Calculated properties

rev-vdW-DF2 on r2SCAN+rVV10 geometries run on sp²-hybridized amorphous BN, one Kr atom (remark: not checked against measurements; the glass is a bond-switching model) finished: permeation energy barrier ΔE_perm (top of the easiest pathway through the glass, with the free gas as zero), median value for 5 cells = 4.34 eV, overall diffusion barrier along the optimal minimum-energy path (MEP) through the glass, referenced to the lowest-energy site (5-cell median) = 4.60 eV
r2SCAN+rVV10 run on a-SiC:H with 42 at.% H (modeled as Si40C44H60), one NH3 molecule, at one cell's bottleneck, centred 1.47 Å from the nearest atom of the undisturbed glass, closest contact H to H 1.58 Å (remark: not checked against measurements; the glass is a bond-switching model; a lower path may be missing) finished: E_TS − E_gas for permeation (TS: highest point of the easiest path through the glass, gas: free-gas reference state) = 1.81 eV, activation energy for diffusion, from the most stable site to the top of the easiest path through the glass = 1.85 eV, zero-point energy correction to the permeation barrier = 0.12 eV
r2SCAN on r2SCAN+rVV10 geometries run on hydrogenated amorphous carbon (a-C:H) with 36% H (modelled as C96H54), one triplet O2 molecule, at one cell's bottleneck, centred 1.8 Å from the nearest atom of the undisturbed glass, closest contact O to H 1.86 Å (remark: not checked against measurements; the glass is a bond-switching model; the search can miss sites where the gas takes an electron or reacts; another electronic state may be lower; a lower path may be missing) finished: E_TS − E_gas for permeation (TS: highest point of the easiest path through the glass, gas: free-gas reference state) = 1.07 eV, activation energy for diffusion, from the most stable site to the top of the easiest path through the glass = 1.20 eV
PBE0-D3(BJ) on r2SCAN+rVV10 geometries run on amorphous Si4O5N2 network, one Ar atom, at one cell's bottleneck, in a ring of 7 Si, 3 N and 4 O atoms, centred 2.15 Å from the nearest atom of the undisturbed glass, closest contact Ar to O 2.57 Å (remark: not checked against measurements; a learned potential made the glass) finished: E_TS − E_gas for permeation (TS: highest point of the easiest path through the glass, gas: free-gas reference state) = 1.36 eV, activation energy for diffusion, from the most stable site to the top of the easiest path through the glass = 1.40 eV